DFT results

monoclinic IGZO (InGaZnO₄) in P2/m, Fᵢ, with its cations ordered, net spin 3 μB at charge +2 and 2 μB at charge +1, in a metastable form at charge +1 / DD-r2SCAN + one-dimensional multiphonon theory with HSE06 coupling (remark: the same atoms are lower as another defect; from an extrapolated curve; other routes probably dominate; such values missed their lab check badly, and real capture can be far faster) / electron trapping cross-section at 300 K, direct multiphonon mechanism, trap charge +2 before capture 1.3e-22 cm²
gaseous CoH2Cl⁻, quartet, anion of: chlorodihydridocobalt / r2SCAN-D4//ωB97X-D3(BJ) / change in electronic energy from quartet to doublet 0.20 eV
Si(111) with a full top-site Cl termination (one Cl per top Si atom) after adsorbing 1.7 Cl per nm², removal of one surface atom as SiCl2(g), 1.15 nm² cell / RPBE//r2SCAN+rVV10 (remark: not checked against measurements; a rebuilt layer, which a real surface needn't reach; an upper bound) / energy cost of removal at the easiest site found, with any ligands abstracted from the surface 0.26 eV
amorphous Al₂O₃ with a surface fluorine density of 7.2 nm⁻², Br atom (bonded to H, and to Al of the surface; donating an H bond to F) of intact adsorbed HBr, coverage 0.90 per nm² / PBEsol ΔSCF on r2SCAN+rVV10 geometries (remark: not checked against measurements; one small patch, and a learned potential made the glass; the surface is metastable, as it has a lower form; a bond of the surface opens) / chemical shift ΔE_b of the bromine 3d5/2 binding energy relative to bromine bonded to hydrogen in HBr vapour -0.37 eV
gaseous HfF4(SMe2), name: (dimethyl sulfide)tetrafluorohafnium / ωB97M-V//ωB97X-D3(BJ) (remark: not checked against measurements; spin-contaminated) / vertical electron detachment energy of the weakly bound anionic fragment complex 4.61 eV
Si-terminated PtSi(011) slab (axes b < a < c) carrying adsorbed NH₃ / detailed balance with unit sticking on r2SCAN+rVV10//rev-vdW-DF2 (remark: the same calculation in rev-vdW-DF2 missed its lab check on binding energies) / log10 k_des (s⁻¹) at 200 °C 1.7 / log10 k_des (s⁻¹) at 300 °C 4.1 / log10 k_des (s⁻¹) at 400 °C 5.8
transition state for diffusion of N into the Si-terminated tetragonal MoSi2(112) surface, 1.2 N atoms/nm², between its most stable site up to 2.15 Å deep and that 2.15 to 4.3 Å deep / rev-vdW-DF2 / frozen-host vibration frequency of the nitrogen atom for the softer of its two modes transverse to the path 578 cm-1 / higher of the two N vibrational frequencies perpendicular to the path (host atoms fixed) 611 cm-1
Σ5 (310)[001] symmetric tilt coincidence-site-lattice boundary in CsCl-type NiAl with Ti occupying the Ni site, most stable site, one solute atom per 0.78 nm² / DFT-r2SCAN / closest Ti-Al separation at the solute atom 2.64 angstrom / closest Ti-Ni separation at the solute atom 2.65 angstrom / on-site moment of the Ti solute by Hirshfeld population analysis 0.52 μ_B / Voronoi cell volume of the Ti solute 14.9 Å3
diamond-cubic Ge in Fd-3m, C on Ge's site next to a vacancy of Ge, net spin 2 μB at charge -2 and 1 μB at charge -3 / HISS (remark: the spin is unsure; such values missed their lab check) / photoluminescence linewidth at 0 K for recombination of a valence-band hole with the defect in charge state -3 0.06 eV
bare Rh(111) slab, F atom (bonded to 2 Rh of the surface) of reacted ClF3 (split into Cl (on Rh) and 3 × F (on Rh)), coverage 1.01 per nm² / PBEsol ΔSCF on r2SCAN+rVV10 geometries (remark: its lab check passed, but had no case like this; other products may be lower) / fluorine 1s electron binding energy below the Fermi level after calibration against a single experimental peak 682.62 eV
an isolated pair of neutral Al and V atoms, lowest electronic state found, head-on collision, by centre-of-mass energy / scalar-relativistic PBE0 (remark: not checked against measurements) / distance of closest approach at 1 eV 1.859 angstrom / distance of closest approach at 3 eV 1.714 angstrom / distance of closest approach at 10 eV 1.445 angstrom / distance of closest approach at 30 eV 1.179 angstrom / distance of closest approach at 100 eV 0.913 angstrom / distance of closest approach at 300 eV 0.652 angstrom
amorphous HfO₂ film surface with an areal OH density of 6.7/nm², reaction OH* + PhSH → SPh* + H2O (PhSH = benzenethiol), 1.19 nm² cell, gas at 10 Pa / transition-state theory on ωB97M-V//r2SCAN+rVV10 (remark: r2SCAN+rVV10 missed its lab check on sticking probabilities; an approximate top, which may be no true saddle; one patch of a glass that a learned potential made; with estimated vibrations) / decadic logarithm of the rate coefficient in s⁻¹ for reaction out of the adsorbed state at 250 °C 10.8
non-crystalline In-Zn oxide of metal composition In:Zn = 1:5, O atom (neighbours Zn at 1.95 Å (which has 4 O), Zn at 2.04 Å (5 O), In at 2.15 Å (5 O), In at 2.24 Å (4 O); 2.93 Å from the defect) at an O vacancy holding one H (charge -1; as H on metal; the missing O was bonded to 3 In; nearest metals In at 2.1 Å, In at 2.1 Å, In at 2.3 Å, In at 3.5 Å and Zn at 3.5 Å) / LAK on r2SCAN geometries (remark: such values missed their lab check; a learned potential made the glass; it may ionize in a larger cell; metals trap two of the electrons, and in HSE06 such forms are almost never as stable as charge +1; the sign means little, as η is near 1) / C_Q (e²qQ/h) of ¹⁷O 1.50 MHz / quadrupolar asymmetry parameter η_Q 0.90
clean w-ZnO(101̄0), reaction Zn* + 2 CH3OH(g) → Zn vacancy holding 2 H + Zn(OCH3)2(g) at a top Zn atom (originally bonded to 3 O), 1.34 nm² cell / r2SCAN+rVV10 (remark: this method missed its lab check on which materials etch) / energy change of the overall reaction per etched atom 0.98 eV
reaction ZnCl₂(NH₃)⁺(g) → ZnCl₂(g) + NH₃⁺(g) / ωB97M-V//ωB97X-D3(BJ) (remark: not checked against measurements) / 0 K dissociation energy 1.05 eV
Ir(CO)4 adsorbed on Ir(111) / rev-vdW-DF2 (remark: a ligand is bound by another atom than usual; some starts fell apart, so it may be short-lived) / shortest Ir_ads–Ir_surf distance 2.69 angstrom / minimum adsorbate–surface C–Ir distance 2.01 angstrom / maximum Ir–C bond distance in the adsorbate 2.06 angstrom / maximum C–O bond distance in the adsorbate 1.24 angstrom / iridium–oxygen bond length in the adsorbate 2.32 angstrom
the gas-phase reaction BCl2(OEt) → BCl2(OH) + C2H4 / PBE0-D3(BJ) (remark: not checked against measurements) / reaction enthalpy at 298 K 75.0 kJ mol⁻¹ / reaction entropy at 298 K and 1 bar 153 J/(mol K)
amorphous indium gallium zinc oxide with an atomic ratio of In:Ga:Zn = 5:1:6, O atom (neighbours Zn at 1.98 Å (which has 4 O), In at 2.03 Å (4 O), In at 2.31 Å (7 O), In at 2.35 Å (6 O)), defect-free, quenched sample 2, 1 eV broadening, energy scale calibrated to ZnO's measured peak / r2SCAN with a full core hole (remark: such values missed their lab check; a learned potential made the glass) / O K-edge absorption onset at a cross section of 0.25 Mb 530.72 eV / O K-edge XAS intensity-weighted average energy (IWAE, 528–548 eV) 538.59 eV / O K-edge XAS peak position (1st of 3 peaks) 533.2 eV / O K-edge absorption peak energy (2nd of 3 peaks) 538.4 eV / O K-edge absorption peak energy (3rd of 3 peaks) 546.1 eV
free-standing (011) slab of antipolar orthorhombic (Pbca) ZrO₂ with 5 cation layers, indexed on a 10.1 × 5.3 × 5.1 Å cell, bare / r2SCAN+rVV10 (remark: not checked against measurements) / average bond length in cation layer 1 from the surface (averaged over both surfaces) 2.065 angstrom / average bond length in cation layer 2 from the surface (averaged over both surfaces) 2.140 angstrom / average bond length in cation layer 3 from the surface (averaged over both surfaces) 2.155 angstrom
OH adlayer on the Sc/Si-terminated ScSi(010) surface (c < a < b), 1.16 nm² cell / r2SCAN+rVV10//rev-vdW-DF2 (remark: not checked against measurements; lies above a mixture of thinner and denser layers in rev-vdW-DF2) / mean formation energy per adsorbate at 5.2 per nm², against H₂O(g) and H₂(g) -1.77 eV
gaseous C2F6, name: hexafluoroethane / PBE0-D3(BJ)//ωB97X-D3(BJ) (remark: not checked against measurements; the ion is at best metastable) / EA (adiabatic, highly elongated anion geometry) -0.90 eV / vertical detachment energy of the anion (strongly elongated geometry) 2.77 eV
the reaction SiCl(CH3)3* → SiCl(CH3)2* + CH3* on Co(0001) / harmonic transition-state theory on r2SCAN+rVV10//rev-vdW-DF2 (remark: the same calculation in rev-vdW-DF2 missed its lab check on barriers; the path may rise further; only an estimate, as no saddle converged; further bonds break past the saddle) / log10(k_1/s⁻¹), forward step, T = 200 °C 1.9 / log10(k_1/s⁻¹), forward step, T = 300 °C 3.6 / log10(k_1/s⁻¹), forward step, T = 400 °C 4.8 / log10(k_rev/s⁻¹) at 300 °C, per site at unit coverages -1.2 / log10 γ at 300 °C, γ = reaction probability per gas-surface collision -6.9
isolated slab with 6 metal-atom layers built from bulk P42/nmc Hf₀.₅Zr₀.₅O₂ in the (001) orientation, indexed on a 3.6 × 3.6 × 5.2 Å cell, Hf and Zr in alternate planes, at +1.5% biaxial strain, bare, held to its symmetry / one-shot HSE06 on r2SCAN+rVV10 orbitals and geometries (remark: this method missed its lab check; keeps its phase only while its symmetry is held; the k-mesh can miss a band edge) / bulk-referenced ionization potential (average of the two surfaces) 8.74 eV
cubic boron nitride (BN) in F4̄3m, S_N, charge +1, no free-carrier scattering, 1e20 defects/cm³ / PBEsol (partly with r2SCAN force constants) + T-matrix and Boltzmann transport (remark: the same calculation in r2SCAN missed its lab check on dopants that give free carriers) / κ_L (300 K, defect mass perturbation only) 556 W/mK